Task: estimate the r2SCAN result for tantalum substituting for nickel at the Σ9 (221)[1-10] symmetric tilt grain boundary in CsCl-type NiAl (most stable site, solute coverage of 1 atom per 0.74 nm²).
Answer: shortest Ta-Ni distance from the solute 2.51 Å, shortest Ta-Al distance from the solute 2.61 Å, q_Bader of the Ta solute -0.61 e and Voronoi volume VV of solute Ta 13.4 Å^3